First-principles data

## non-crystalline In–Ga–Zn oxide with [In]:[Ga]:[Zn] = 10:1:1, O atom (neighbours In at 2.10 Å (which has 4 O), In at 2.11 Å (6 O), In at 2.12 Å (5 O), Zn at 2.49 Å (5 O); 3.54 Å from the defect) at an O vacancy holding one H (charge 0; as H on metal; the missing O was bonded to 2 In and 1 Ga; nearest metals In at 2.1 Å, Ga at 2.2 Å, In at 2.4 Å, Zn at 3.8 Å and In at 3.9 Å)
LAK on r2SCAN geometries results
remark: a learned potential made the glass; it may ionize in a larger cell; this form is never the stable one in HSE06
local s spin magnetization inside the PAW sphere: 0.005 electrons
p contribution to the atom's net spin in its projector augmented-wave (PAW) sphere: 0.065 electrons

## a-Ga-Zn-O (cation ratio Ga:Zn = 2:1), O atom (neighbours Ga at 1.80 Å (which has 3 O), Zn at 1.98 Å (5 O), Zn at 1.98 Å (5 O); 2.04 Å from the defect) at an O vacancy with one H 3.6 Å away (charge 0; as H on metal; the missing O was bonded to 2 Ga and 1 Zn; the metals nearest to the vacant site are Ga at 1.6 Å, Ga at 1.8 Å, Zn at 2.1 Å, Ga at 3.2 Å and Ga at 3.3 Å)
LAK on r2SCAN geometries results
remark: a learned potential made the glass; this form is never the stable one in HSE06
local s spin magnetization inside the PAW sphere: 0.003 electrons
p contribution to the atom's net spin in its projector augmented-wave (PAW) sphere: 0.069 electrons

## non-crystalline In–Ga–Zn oxide with [In]:[Ga]:[Zn] = 2:1:1, In atom (neighbours O at 2.08, 2.14, 2.23, 2.26 and 2.27 Å; nearest metal In at 3.06 Å; 2.57 Å from the defect) at an O vacancy with one H 2.3 Å away (charge 0; as H on metal; the missing O was bonded to 4 In; the metals nearest to the vacant site are In at 1.9 Å, In at 2.3 Å, In at 2.6 Å, In at 2.8 Å and In at 3.5 Å)
HSE06 on r2SCAN geometries results
remark: a learned potential made the glass; this form is never the stable one in HSE06
local s spin magnetization inside the PAW sphere: 0.008 electrons
p contribution to the atom's net spin in its projector augmented-wave (PAW) sphere: 0.006 electrons
d spin density integrated over the atom's PAW sphere: 0.003 electrons

## a-Ga-Zn-O (cation ratio Ga:Zn = 1:2), H atom (neighbours Ga at 1.70 Å (which has 3 O), Zn at 1.74 Å (2 O); nearest O at 2.56 and 2.90 Å) at an O vacancy holding one H (charge 0; as H on metal; the missing O was bonded to 2 Ga and 1 Zn; nearest metals Zn at 1.6 Å, Ga at 1.9 Å, Ga at 2.1 Å, Zn at 3.1 Å and Zn at 3.5 Å)
DFT-r2SCAN results
remark: a learned potential made the glass; this form is never the stable one in HSE06
local s spin magnetization inside the PAW sphere: 0.027 electrons